Calculated properties

r²SCAN gives Sr3PbC4O12 in R32 an enthalpy of formation of -2.16 eV per atom.
r²SCAN predicts that Sc2IrPd in P4/mmm has an enthalpy of formation of -1.02 eV per atom.
r²SCAN gives CuPt2La2 in C2/m an enthalpy of formation of -0.95 eV per atom.
r²SCAN+rVV10 predicts that Au2Cs8S3 in Cmmm has an enthalpy of formation of -0.90 eV per atom.
r²SCAN gives K5ClF4 in R-3m an enthalpy of formation of -2.76 eV per atom.
r²SCAN+rVV10 predicts that C7H3KN2O6 in C2/c has an enthalpy of formation of -0.43 eV per atom.
r²SCAN+rVV10 gives KGe3As3 in Pnma an enthalpy of formation of -0.25 eV per atom.
r²SCAN predicts that Ir4ZrSi2 in Pnma has an enthalpy of formation of -0.87 eV per atom.
r²SCAN gives AuAgMg2 in Fm-3m an enthalpy of formation of -0.43 eV per atom.
r²SCAN gives CaMnGe3 in P63/mmc an enthalpy of formation of -0.34 eV per atom.
r²SCAN+U predicts that cobaltomenite (CoSeO3·2H2O) has an enthalpy of formation of -1.11 eV per atom. Measurements on it find a formation enthalpy of -1115.6 kJ/mol for CoSeO3(H2O)2 (single crystal, 298.15 K, solution calorimetry).
r²SCAN gives AlRh5Mg2B2 in P4/mbm an enthalpy of formation of -0.76 eV per atom.